Fe2Si8As3P5 (P1, #1)
functional: r²SCAN
formation energy per atom: -0.19 eV per atom

FeCu3Sb4Te4 (Pm, #6)
functional: HSE06
remark: not the ground state
formation energy per atom: -0.11 eV per atom

RbAuO (I4/mmm)
functional: LDA
remark: doubtful: it includes the strain energy of another functional's geometry
formation energy per atom: -0.94 eV per atom

SnSSe (Pmc21)
functional: r²SCAN+D3(BJ)
formation energy per atom: -0.50 eV per atom